{"formula": "Al(CH3)3 on the (110) surface of molybdenum precovered with 2.9 (CH3)3CN species per nm²", "case": "lateral cell area: 1.75 nm²", "xc": "rev-vdW-DF2", "remark": "this method missed its lab check on clean surfaces; an adsorbed state may be short-lived; the clean surface's cell may differ in width", "E_ads − E_ads(clean surface), positive if weaker [eV]": 1.18}
{"formula": "N2O adsorbed on Ir(111) precovered with 1.9 hfac per nm²", "case": "1.61 nm² cell, hfac: hexafluoroacetylacetonate", "xc": "rev-vdW-DF2", "remark": "this method missed its lab check on clean surfaces; the clean surface's cell may differ in width", "E_ads − E_ads(clean surface), positive if weaker [eV]": 0.12}